PBEsol on HSE06 geometries run on wurtzite aluminum nitride, titanium-yttrium pair (Ti(Al)–Y(Al)), charge 0, spin 1/2, about Cs symmetry, nucleus: Al with 4 N at 1.84 to 1.91 Å, 3.22 Å from the atom with the most spin, mean of 2 alike finished: ²⁷Al C_Q = 3.43 MHz, net unpaired spin inside the atomic Voronoi polyhedron = 0.007 electrons
DD-PBE0 on HSE06 geometries run on α-Al2O3 (R-3c), Au on Al's site, charge 0, spin 1, about C3 symmetry, nucleus: Al with 6 O at 1.82 to 1.99 Å, 3.25 Å from the atom with the most spin, mean of 3 alike finished: ²⁷Al C_Q = -3.39 MHz, net unpaired spin inside the atomic Voronoi polyhedron = 0.000 electrons